At the r²SCAN+U level, MnO6PSb (No. 60) shows an electrons per atom (filled shells, Mn 3d) of 5.1, a band centre from the valence band top (filled shells, Mn 3d) of -2.09 eV, an electrons per atom (filled shells, Sb 5s) of 0.7, a band centre from the valence band top (filled shells, Sb 5s) of -9.37 eV, an electrons per atom (filled shells, Sb 5p) of 1.1 and a band centre from the valence band top (filled shells, Sb 5p) of -6.06 eV.
According to r²SCAN+rVV10, Hg3Rb2S8Sn2 (No. 14) has a hole mass (along b) of 2.6 m_e, a hole mass (along c) of 6.6 m_e and a hole mass (normal to the bc plane) of 22 m_e.
According to DFT (r2SCAN), Au2La3Rh7 (No. 166) has a resistivity times mean free path along worst axis of 38.3 ×10⁻¹⁶ Ω m².
At the DFT (r2SCAN) level, Cm(OH)3 (No. 176) shows a calculated least direct gap of 3.57 eV.